Computed values

At the PET-OMat-S (machine-learned potential) level, LaNi2GeSb (P4/nmm) shows a volume per atom of 19 Å3/atom.